At the SevenNet-0 (machine-learned potential) level, PbSi4Ge5 [Imm2] shows a lowest q = 0 optical phonon frequency ν_opt (minus sign if imaginary) of 28.58 cm-1. At the GFN1-xTB (tight binding) level, ordered InP0.25As0.75 [Pmm2] (+3.6% (001) biaxial strain, out-of-plane dimension fixed) shows a lowest q = 0 optical phonon frequency ν_opt (minus sign if imaginary) of 38.03 cm-1. At the PET-OMat-S (machine-learned potential) level, NbW3CN3 [P3m1] shows a lowest q = 0 optical phonon frequency ν_opt (minus sign if imaginary) of 70.97 cm-1. At the PET-OMat-S (machine-learned potential) level, the strontium cobalt iron oxide Sr3CoFe2O6 [P4/mmm] shows a lowest q = 0 optical phonon frequency ν_opt (minus sign if imaginary) of 60.32 cm-1. According to PET-OMat-S (machine-learned potential), intermetallic AlCoPtNi [Pmmm] has a lowest q = 0 optical phonon frequency ν_opt (minus sign if imaginary) of 119.8 cm-1. At the PET-OMAD-S (machine-learned potential) level, beryllium [P6_3/mmc] shows a lowest q = 0 optical phonon frequency ν_opt (minus sign if imaginary) of 466.2 cm-1. At the rigid-ion Morse (force field) level, the scandium zinc aluminum oxide ScZnAlO4 [R3m] (biaxial ε∥ = +2%, (0001) plane) shows a lowest q = 0 optical phonon frequency ν_opt (minus sign if imaginary) of 135.0 cm-1. At the rigid-ion Morse (force field) level, rutile SnO2 [P42/mnm] (+1.5% biaxial strain in the (110) plane) shows a lowest q = 0 optical phonon frequency ν_opt (minus sign if imaginary) of 168.0 cm-1. At the PET-MAD-S 1.6 (machine-learned potential) level, lithium hexafluorotitanate [P4_2/mnm] shows a lowest q = 0 optical phonon frequency ν_opt (minus sign if imaginary) of 69.98 cm-1. At the MACE-MPA-0 (machine-learned potential) level, the lead hafnium titanium oxide Pb2HfTiO6 [P4mm] shows a lowest q = 0 optical phonon frequency ν_opt (minus sign if imaginary) of -93.07 cm-1. At the EAM (force field) level, hcp Fe [P63/mmc] (+1.5% biaxial strain in the (10-10) plane) shows a lowest q = 0 optical phonon frequency ν_opt (minus sign if imaginary) of 78.14 cm-1. At the MACE-MPA-0 (machine-learned potential) level, zincblende gallium arsenide (+1.5% [110]/[001] shear strain) shows a lowest q = 0 optical phonon frequency ν_opt (minus sign if imaginary) of 246.4 cm-1. At the PBEsol+D3(BJ) level, ordered CdS0.5Se0.5 [P-6m2] (+2.4% (0001) biaxial strain, out-of-plane dimension fixed) shows a lowest q = 0 optical phonon frequency ν_opt (minus sign if imaginary) of 63.70 cm-1. At the PET-OMat-S (machine-learned potential) level, intermetallic CoCu3 [R-3m] shows a lowest q = 0 optical phonon frequency ν_opt (minus sign if imaginary) of 83.62 cm-1. According to EAM (force field), Fe2CoCu [Cmmm] has a lowest q = 0 optical phonon frequency ν_opt (minus sign if imaginary) of 91.29 cm-1. According to PET-MAD-S 1.6+D3(BJ) (machine-learned potential), an atomically thin sheet of ordered In0.5Ga0.5S (lattice fixed to that of InGaSe2) has a lowest q = 0 optical phonon frequency ν_opt (minus sign if imaginary) of 51.76 cm-1. At the PBE+D3(BJ) level, ZrS2 [P-3m1] shows a lowest q = 0 optical phonon frequency ν_opt (minus sign if imaginary) of 155.1 cm-1. According to PET-OMat-S (machine-learned potential), TaRuCaSrO6 [F-43m] has a lowest q = 0 optical phonon frequency ν_opt (minus sign if imaginary) of -157.7 cm-1. At the DFT-PBE level, RuSi2 [Fm-3m] shows a lowest q = 0 optical phonon frequency ν_opt (minus sign if imaginary) of 233.2 cm-1. At the DFT-PBE level, the indium scandium aluminum oxide InScAl2O6 [P2_1/c] (biaxial ε∥ = +0.5%, (001) plane) shows a lowest q = 0 optical phonon frequency ν_opt (minus sign if imaginary) of -70.00 cm-1. According to MACE-MPA-0 (machine-learned potential), intermetallic CoPdSn4 [P4/mmm] has a lowest q = 0 optical phonon frequency ν_opt (minus sign if imaginary) of 62.34 cm-1. According to DFT-PBEsol, V2F [Fmmm] has a lowest q = 0 optical phonon frequency ν_opt (minus sign if imaginary) of 160.5 cm-1. At the DFT-r2SCAN level, SbNbO4 [Cmmm] shows a lowest q = 0 optical phonon frequency ν_opt (minus sign if imaginary) of -271.9 cm-1. According to SevenNet-0 (machine-learned potential), InBN2 [P3m1] has a lowest q = 0 optical phonon frequency ν_opt (minus sign if imaginary) of -87.98 cm-1. At the DFT-PBE level, wurtzite aluminum arsenide [P6_3mc] (+1.5% uniaxial deformation along [1-100], cell otherwise fixed) shows a lowest q = 0 optical phonon frequency ν_opt (minus sign if imaginary) of 71.07 cm-1. According to DFT-r2SCAN, Zr3Sn [Fm-3m] (on the lattice of Ti3Sn) has a lowest q = 0 optical phonon frequency ν_opt (minus sign if imaginary) of 161.2 cm-1. At the DFT-r2SCAN level, ordered TiSe0.5S0.5 [P-6m2] shows a lowest q = 0 optical phonon frequency ν_opt (minus sign if imaginary) of 202.6 cm-1. At the MACE-MPA-0 (machine-learned potential) level, Zr5Te2Se2 [C2/m] shows a lowest q = 0 optical phonon frequency ν_opt (minus sign if imaginary) of 75.65 cm-1. According to BLYP, In2S3 [R-3c] (+1.6% biaxial strain in the (0001) plane) has a lowest q = 0 optical phonon frequency ν_opt (minus sign if imaginary) of 48.91 cm-1. At the PET-OMat-S (machine-learned potential) level, intermetallic PdInSn2 [P-3m1] shows a lowest q = 0 optical phonon frequency ν_opt (minus sign if imaginary) of 44.94 cm-1. According to SevenNet-l3i5 (machine-learned potential), the magnesium zinc tin oxide MgZnSn2O6 [R3] has a lowest q = 0 optical phonon frequency ν_opt (minus sign if imaginary) of 115.8 cm-1. At the CHGNet 0.3.0 (machine-learned potential) level, the titanium bismuth iron oxide TiBiFe2O6 [R3] shows a lowest q = 0 optical phonon frequency ν_opt (minus sign if imaginary) of 87.06 cm-1.